First-principles data

TPSS run on cubic MgO2, substitutional platinum on the magnesium site, 25% Pt substitution finished: cell spin magnetic moment = 2 Bohr magnetons, maximum atom-resolved spin moment = 0.283 Bohr magnetons
PBEsol run on rhombohedral perovskite CrLaO3, substitutional strontium on the lanthanum site, 1 in every 8 substituted (remark: doubtful) finished: cell spin magnetic moment = 0.001 Bohr magnetons, maximum atom-resolved spin moment = 2.049 Bohr magnetons
r2SCAN run on inverse spinel Al2NiO4 (space group Imma, #74), neutral aluminum monovacancy (4-fold site), 28-atom simulation cell finished: cell spin magnetic moment = 5 Bohr magnetons, maximum atom-resolved spin moment = 1.185 Bohr magnetons
AM05 run on trigonal Nb4Ta3N7 (space group P3m1, #156), substitutional bismuth on the tantalum site (site 3 of 3), 16.7% Bi substitution finished: cell spin magnetic moment = 0.003 Bohr magnetons, maximum atom-resolved spin moment = 0.000 Bohr magnetons
LDA run on orthorhombic ZnSiO3 (space group Ibam, #72), substitutional antimony on the silicon site, 1 in every 8 substituted finished: cell spin magnetic moment = 1 Bohr magnetons, maximum atom-resolved spin moment = 0.362 Bohr magnetons
LDA+U+SOC run on CuInTe2 (space group I-42d), Mn substituting for In, 25% Mn (remark: doubtful: the moment doesn't fit the electron count, so bands are partly filled on this k-mesh) finished: cell spin magnetic moment = 4.388 Bohr magnetons, maximum atom-resolved spin moment = 4.422 Bohr magnetons, maximum absolute m_orb over all atomic sites = 0.019 Bohr magnetons
LDA run on monoclinic Pb2Ga13As12Sb3 (space group Cm, #8), large pair separation finished: cell spin magnetic moment = 0.000 Bohr magnetons, maximum atom-resolved spin moment = 0.000 Bohr magnetons
r2SCAN run on double perovskite CoSr2TeO6, substitutional chromium on the cobalt site, 1 in every 4 substituted finished: cell spin magnetic moment = 11.07 Bohr magnetons, maximum atom-resolved spin moment = 2.542 Bohr magnetons
PBEsol run on tetragonal SnCd3Te4 (space group I-42m, #121), neutral tin monovacancy, 32-atom simulation cell (remark: doubtful: the moment doesn't fit the electron count, so bands are partly filled on this k-mesh) finished: cell spin magnetic moment = 0.500 Bohr magnetons, maximum atom-resolved spin moment = 0.072 Bohr magnetons
PBEsol run on monoclinic ordered AlTa0.5Nb0.5O4 (space group C2, #5), neutral tantalum-on-aluminum antisite defect (site 1 of 2), 24-atom simulation cell (remark: doubtful) finished: cell spin magnetic moment = 0.500 Bohr magnetons, maximum atom-resolved spin moment = 0.396 Bohr magnetons
SCAN+rVV10 run on tetragonal Y2SrO4 (space group I4_1/amd, #141), substitutional potassium on the strontium site, 1 in every 4 substituted finished: cell spin magnetic moment = 1 Bohr magnetons, maximum atom-resolved spin moment = 0.168 Bohr magnetons
HSE06 run on Cs2GeI4 (space group I4/mmm), neutral Ge-on-I antisite (next to 2 Ge), 35-atom cell finished: cell spin magnetic moment = 1 Bohr magnetons, maximum atom-resolved spin moment = 0.372 Bohr magnetons
PBEsol run on triclinic CrCaP2O7 (space group P-1, #2), neutral oxygen monovacancy (site 1 of 7), 44-atom simulation cell (remark: not the ground state) finished: cell spin magnetic moment = 16 Bohr magnetons, maximum atom-resolved spin moment = 3.196 Bohr magnetons
MS1 run on tetragonal AlBN2 (space group P-4m2, #115), neutral nitrogen monovacancy (next to 4 Al), 32-atom simulation cell finished: cell spin magnetic moment = 0.999 Bohr magnetons, maximum atom-resolved spin moment = 0.060 Bohr magnetons
r2SCAN+D3(BJ)-ATM run on orthorhombic ordered Cs0.5Rb0.5Li2Sb (space group Pmm2, #25), neutral antimony monovacancy (site 2 of 2), 32-atom simulation cell (remark: doubtful: the moment doesn't fit the electron count, so bands are partly filled on this k-mesh) finished: cell spin magnetic moment = 0.750 Bohr magnetons, maximum atom-resolved spin moment = 0.043 Bohr magnetons
PBEsol run on Ba3SiO5 (space group I4/mcm), Cs substituting for Ba (8-fold site), 1 in 12 finished: cell spin magnetic moment = 1 Bohr magnetons, maximum atom-resolved spin moment = 0.287 Bohr magnetons
HSE12s run on MgTi (space group P4/nmm), Mn substituting for Mg, 1 in 18 (remark: doubtful) finished: cell spin magnetic moment = 2.048 Bohr magnetons
SCAN+rVV10 run on Li2O (space group Fm-3m), Sn substituting for Li, 3.12% Sn finished: cell spin magnetic moment = 1 Bohr magnetons, maximum atom-resolved spin moment = 0.252 Bohr magnetons
WC run on orthorhombic ZrCdTlF7 (space group Cmcm, #63), substitutional gold on the cadmium site, 1 in every 4 substituted finished: cell spin magnetic moment = 1 Bohr magnetons, maximum atom-resolved spin moment = 0.615 Bohr magnetons
r2SCAN+rVV10 run on hexagonal VNbTa2N4 (space group P-6m2, #187), substitutional iron on the vanadium site, 1 in every 4 substituted (remark: doubtful: the moment doesn't fit the electron count, so bands are partly filled on this k-mesh) finished: cell spin magnetic moment = 2.875 Bohr magnetons, maximum atom-resolved spin moment = 3.185 Bohr magnetons
r2SCAN run on tetragonal SnIn2Te (space group I-42d, #122), neutral indium-on-tin antisite defect, 32-atom simulation cell (remark: doubtful: the moment doesn't fit the electron count, so bands are partly filled on this k-mesh) finished: cell spin magnetic moment = 0.753 Bohr magnetons, maximum atom-resolved spin moment = 0.079 Bohr magnetons
r2SCAN run on hexagonal NaRb2P (space group P6_3/mmc, #194), neutral rubidium monovacancy, 32-atom simulation cell finished: cell spin magnetic moment = 1 Bohr magnetons, maximum atom-resolved spin moment = 0.144 Bohr magnetons
TASK run on hexagonal ZnTe (space group P6_422, #181), substitutional scandium on the zinc site, 1 in every 12 substituted (remark: doubtful: the moment doesn't fit the electron count, so bands are partly filled on this k-mesh) finished: cell spin magnetic moment = 0.705 Bohr magnetons, maximum atom-resolved spin moment = 0.516 Bohr magnetons
SCAN run on MgSiO3 post-perovskite, substitutional bismuth on the silicon site, 25% Bi substitution finished: cell spin magnetic moment = 1 Bohr magnetons, maximum atom-resolved spin moment = 0.419 Bohr magnetons
r2SCAN run on tetragonal AlFe2Mn (space group I4/mmm, #139), substitutional tin on the aluminum site, 1 in every 8 substituted (remark: doubtful: the moment doesn't fit the electron count, so bands are partly filled on this k-mesh) finished: cell spin magnetic moment = 23.28 Bohr magnetons, maximum atom-resolved spin moment = 3.417 Bohr magnetons
r2SCAN run on hexagonal Ba7F12Cl2 (space group P-6, #174), substitutional selenium on the chlorine site (18-fold site), 1 in every 4 substituted finished: cell spin magnetic moment = 1 Bohr magnetons
r2SCAN+rVV10 run on trigonal Mo2TiSe2Te4 (space group P3m1, #156), substitutional bismuth on the tellurium site (site 2 of 4), 1 in every 16 substituted (remark: doubtful: the moment doesn't fit the electron count, so bands are partly filled on this k-mesh) finished: cell spin magnetic moment = 1.132 Bohr magnetons, maximum atom-resolved spin moment = 0.163 Bohr magnetons
r2SCAN run on rhombohedral Sb2Se2Te (space group R3m, #160), substitutional iron on the antimony site (next to 3 Se and 3 Te), 1 in every 14 substituted finished: cell spin magnetic moment = 5 Bohr magnetons, maximum atom-resolved spin moment = 3.701 Bohr magnetons
r2SCAN run on Mg3CdSe4 (space group P-43m), Cu substituting for Cd, 1 in 8 finished: cell spin magnetic moment = 1 Bohr magnetons, maximum atom-resolved spin moment = 0.386 Bohr magnetons
rVV10 run on monoclinic Pt2SnHfS8 (space group Cm, #8), substitutional bismuth on the tin site, 1 in every 4 substituted finished: cell spin magnetic moment = 1 Bohr magnetons, maximum atom-resolved spin moment = 0.127 Bohr magnetons
r2SCAN run on Ba2SiS4 (space group P21/m), neutral Ba vacancy (8-fold site), 28-atom cell (remark: doubtful) finished: cell spin magnetic moment = 2 Bohr magnetons
r2SCAN+D3(BJ)-ATM run on orthorhombic RbIO2F2 (space group Pca2_1, #29), neutral fluorine monovacancy (3-fold site), 24-atom simulation cell finished: cell spin magnetic moment = 1 Bohr magnetons, maximum atom-resolved spin moment = 0.162 Bohr magnetons